Simulation summary

According to LAK on r²SCAN geometries, an O vacancy (charge +1; the missing O was bonded to 1 In and 2 Ga; nearest metals In at 1.4 Å, Ga at 2.0 Å, Ga at 2.4 Å, In at 3.3 Å and Zn at 3.5 Å) in amorphous In-Ga-Zn oxide (In:Ga:Zn = 2:3:1) (remark: not checked against measurements; a learned potential made the glass; this form is never the stable one in HSE06) has a standard deviation of the whole ESR pattern from In, Ga and H hyperfine splittings of 133.8 mT, a standard deviation of the whole ESR pattern from In, Ga and H hyperfine splittings (without the nucleus that adds most) of 55.4 mT and a participation ratio of the spin (as a share of a cell of about 170 atoms) of 0.046.
At the ωB97M-V/SMD//B3LYP-D4 with no outer waters level, [Pd(SO4)2(H2O)2]²⁻ dissolved in water (square planar, singlet, ligand bound by 2 sulfuryl O; ligand, in any protonation state: sulfate) shows an intrinsic atomic orbital charge on Pd of 0.99 e, a mean intrinsic atomic orbital charge per SO4 ligand of -1.59 e, a mean intrinsic atomic orbital charge per water ligand of 0.09 e and an intrinsic atomic orbital charge on the most positive H of 0.436 e.
According to HSE06-D3//r²SCAN+rVV10, HBr on cubic (zinc-blende) ZnS(110) precovered with one H2S per top Zn site, of which one third is dissociated as SH + H (coverage 0.82 per nm², reacted: split into Br (on Zn) and H (on S), 1 Br-H bond opened) (remark: not checked against measurements; other products may be lower) has a reactive adsorption energy from the gas (negative if exothermic) of -0.73 eV.
According to rev-vdW-DF2, HCOO coadsorbed with acac on Rh(211) (acac preadsorbed at 1.7 nm⁻²) (1.78 nm² cell, acac: acetylacetonate) has a shortest bond from adsorbate O to surface Rh of 2.07 Å, a O-C bond length within the adsorbate of 1.27 Å and a C-H bond length within the adsorbate of 1.11 Å.